At the r²SCAN level, A15 GeNb3 in Pm-3n (under biaxial strain of -0.5% in the (111) plane) (remark: doubtful: the cells may differ in a second way, such as a distortion that only some of them made, so their differences needn't come from the stated change) shows a DOS near E_F (about ±0.2 eV) of 1.277 states/eV per atom, a strain energy per atom of -0.354 meV per atom and an average of the two in-plane principal stresses (tension taken as positive) of -0.682 GPa.

According to r²SCAN, AuAgSn4 in P4/mmm has a V/N of 25.5 Å3/atom.

According to HSE06, Ag2AuPdSn6 in P2 (uniaxial strain ε = +1.6% along [100]) has a DOS near E_F (about ±0.2 eV) of 0.337 states/eV per atom.

According to GGA-PBEsol, BeGeNa2P2 in P3m1 has an E_form of -0.36 eV per atom.

At the r2SCAN+SOC level, Cr7Ge in Pm-3 (-1% biaxial strain in the (111) plane) shows a calculated band gap of 0.00 eV.

According to HSE06, Al5CuNi2 in Imm2 has a calculated band gap of 0.00 eV.

At the r²SCAN level, ZnBiAsO5 in P-1 (remark: doubtful) shows a directionally averaged hole effective mass (harmonic mean) of 2.352 m0.

According to r²SCAN, CoRu7 in P-6m2 has a crystallographic density D_x of 11.99 g/cm³, an average nearest-neighbor distance of 2.611 Å, a unit cell dimension a of 2.694 Å, a lattice constant c of 16.89 Å and a mean Co-site bond distance (CN = 12) of 2.630 Å.

According to r2SCAN+D3(BJ), Nb2S3Se3Ta in Cm has a DOS near E_F (about ±0.2 eV) of 0.753 states/eV per atom.

According to GGA-PBEsol, Al4MgSe8Zn in R3m has an E_form of -0.82 eV per atom.

At the r²SCAN level, ClCuSSr in P4/nmm shows an E_form of -1.58 eV per atom.

According to LDA, FeSn2 in Fddd (spins ferromagnetic) (remark: doubtful: it includes the strain energy of another functional's geometry) has an E_form of 0.02 eV per atom.